Computed values

ordered Na$_{0.5}$Li$_{0.5}$GdMgSiO$_4$F$_2$ in I4$_1$/acd by r²SCAN (remark: the magnetic order is undecided) -> largest atomic moment 6.87 μB, magnetisation 0.00 T, lead of parallel spins over the best other order -0.3 meV per magnetic atom
O$_{16}$Si$_3$V$_{10}$ in R$\bar{3}$m by r²SCAN -> largest atomic moment 2.10 μB, magnetisation 0.00 T, lead of parallel spins over the best other order -401 meV per magnetic atom
vanadium oxide V$_5$O$_{12}$ in C2 by r2SCAN+U (remark: the magnetic order is undecided) -> largest atomic moment 0.68 μB, magnetisation 0.05 T, lead of parallel spins over the best other order 1 meV per magnetic atom
GdLi$_2$N$_3$Si in C2/m by r2SCAN+rVV10 -> largest atomic moment 6.85 μB, magnetisation 0.00 T, lead of parallel spins over the best other order -1 meV per magnetic atom
Fe2Mo3O12 in Pbcn by r²SCAN -> largest atomic moment 3.91 μB, magnetisation 0.00 T, lead of parallel spins over the best other order -14 meV per magnetic atom [observed: Fe2Mo3O12 (P21/c): ordered moment = 4.34 μB (for Fe, neutron diffraction)]
Mn$_7$Pd$_9$ intermetallic in I4/mmm by r²SCAN -> largest atomic moment 4.17 μB, magnetisation 0.22 T, size of the spin polarisation at Fermi level 28 %, lead of parallel spins over the best other order -149 meV per magnetic atom
Ga$_2$S$_2$Sc$_4$Si$_2$SrY in Cmcm by r²SCAN (remark: the magnetic order is undecided) -> largest atomic moment 0.06 μB, magnetisation 0.01 T, size of the spin polarisation at Fermi level 1 %
Zr$_2$Co$_3$Ir intermetallic in R$\bar{3}$m by r²SCAN -> largest atomic moment 1.66 μB, magnetisation 0.51 T, size of the spin polarisation at Fermi level 20 %, lead of parallel spins over the best other order 31 meV per magnetic atom
As$_8$CuNi$_3$O$_{16}$ in C222 by r²SCAN -> largest atomic moment 1.65 μB, magnetisation 0.03 T, lead of parallel spins over the best other order -9 meV per magnetic atom
iron indium oxide FeIn$_{31}$O$_{48}$ in R$\bar{3}$ by r²SCAN (remark: the magnetic order is undecided) -> largest atomic moment 4.00 μB, magnetisation 0.06 T, lead of parallel spins over the best other order 0.0 meV per magnetic atom
actinium copper oxide Ac$_2$CuO$_4$ in I4/mmm by r²SCAN -> largest atomic moment 0.51 μB, magnetisation 0.00 T, lead of parallel spins over the best other order -72 meV per magnetic atom
aluminum iridium oxide AlIr$_2$O$_6$ in Pbcn by r²SCAN -> largest atomic moment 0.33 μB, magnetisation 0.11 T, size of the spin polarisation at Fermi level 19 %, lead of parallel spins over the best other order 10 meV per magnetic atom
magnesium vanadium oxide Mg$_3$V$_5$O$_8$ in R$\bar{3}$m by r2SCAN+U -> largest atomic moment 2.19 μB, magnetisation 0.00 T, lead of parallel spins over the best other order -263.9 meV per magnetic atom
Al8Cr3Te16 in P-3m1 by r2SCAN+rVV10 (remark: the magnetic order is undecided) -> largest atomic moment 3.40 μB, magnetisation 0.14 T, size of the spin polarisation at Fermi level 100 %, lead of parallel spins over the best other order 0.0 meV per magnetic atom
CN$_2$U$_2$ in P$\bar{3}$m1 by r²SCAN -> largest atomic moment 0.89 μB, magnetisation 0.34 T, size of the spin polarisation at Fermi level 100 %, lead of parallel spins over the best other order 46 meV per magnetic atom
ordered CoGe$_{0.3}$Si$_{0.7}$ in Pmc2$_1$ by r²SCAN -> largest atomic moment 0.97 μB, magnetisation 0.00 T, size of the spin polarisation at Fermi level 0.00 %, lead of parallel spins over the best other order -35 meV per magnetic atom